β-Rh2O3: calculated and measured properties

Band gap
- calculated, DFT (r2SCAN): 0.94 eV
- calculated, DD-r2SCANH with spin-orbit coupling: 1.58 eV
- calculated, DD-RSH-CAM with spin-orbit coupling: 2.47 eV
- calculated, hybrid DFT (HSE06): 2.40 eV
- experiment: 1.2 eV (III)

Density
- calculated, DFT (r2SCAN): 8.13 g/cm³
- experiment: 8.19 g/cm³ (III, orthorhombic, X-ray density, metastable at room temperature, X-ray diffraction)